First-principles data

LAK on r²SCAN geometries gives an O atom (neighbours Ga at 1.89 Å (which has 4 O), Ga at 1.91 Å (4 O), Zn at 1.99 Å (3 O), Zn at 2.18 Å (4 O); 3.34 Å from the defect) at an O vacancy (charge +1; the missing O was bonded to 2 Ga and 1 Zn; nearest metals Zn at 1.9 Å, Ga at 2.1 Å, Ga at 2.3 Å, Ga at 3.2 Å and Zn at 3.2 Å) in amorphous Ga-Zn oxide (Ga:Zn = 1:1) (remark: not checked against measurements; a learned potential made the glass; it may ionize in a larger cell; this form is never the stable one in HSE06) an isotropic ¹⁷O hyperfine coupling of -90.0 MHz, a principal ¹⁷O hyperfine value (smallest in size) of -84.0 MHz, a principal ¹⁷O hyperfine value (middle in size) of -84.0 MHz and a principal ¹⁷O hyperfine value (largest in size) of -103 MHz. LAK on r²SCAN geometries gives an O atom (neighbours Ga at 1.91 Å (which has 5 O), Zn at 1.94 Å (3 O), In at 2.12 Å (5 O); 2.93 Å from the defect) at an O vacancy (charge +1; the missing O was bonded to 1 In, 1 Ga and 2 Zn; nearest metals Ga at 1.6 Å, In at 2.1 Å, Zn at 2.5 Å, Zn at 2.5 Å and Zn at 3.7 Å) in non-crystalline InGaZnO4 formed by cooling at 3 kelvin per picosecond (remark: not checked against measurements; a learned potential made the glass; this form is never the stable one in HSE06) an isotropic ¹⁷O hyperfine coupling of -45.7 MHz, a principal ¹⁷O hyperfine value (smallest in size) of -33.2 MHz, a principal ¹⁷O hyperfine value (middle in size) of -33.4 MHz and a principal ¹⁷O hyperfine value (largest in size) of -70.4 MHz. DFT (r2SCAN) gives an O atom (neighbours Ga at 1.83 Å (which has 4 O), Ga at 1.87 Å (4 O), Zn at 1.97 Å (4 O); 2.59 Å from the defect) at interstitial H (charge 0; as H on metal; nearest metals Zn at 1.9 Å, Ga at 2.7 Å, Ga at 3.0 Å, Ga at 3.2 Å and Zn at 3.4 Å) in amorphous mixed oxide of indium, gallium and zinc in the atomic proportions 1:2:1 (remark: a learned potential made the glass; the structure isn't a minimum in HSE06; this form is never the stable one in HSE06) an isotropic ¹⁷O hyperfine coupling of -33.7 MHz, a principal ¹⁷O hyperfine value (smallest in size) of -27.1 MHz, a principal ¹⁷O hyperfine value (middle in size) of -27.4 MHz and a principal ¹⁷O hyperfine value (largest in size) of -46.6 MHz. DFT (r2SCAN) predicts that an O atom (neighbours Ga at 1.87 Å (which has 3 O), Zn at 1.99 Å (4 O), Zn at 2.07 Å (4 O), In at 2.50 Å (6 O); 1.61 Å from the defect) at an O vacancy (charge +1; the missing O was bonded to 2 Ga and 1 Zn; nearest metals Ga at 1.1 Å, Ga at 2.1 Å, Zn at 2.4 Å, Zn at 3.1 Å and Zn at 3.6 Å) in amorphous mixed oxide of indium, gallium and zinc in the atomic proportions 1:3:6 (remark: not checked against measurements; a learned potential made the glass; this form is never the stable one in HSE06) has an isotropic ¹⁷O hyperfine coupling of -37.8 MHz, a principal ¹⁷O hyperfine value (smallest in size) of -21.3 MHz, a principal ¹⁷O hyperfine value (middle in size) of -21.7 MHz and a principal ¹⁷O hyperfine value (largest in size) of -70.2 MHz.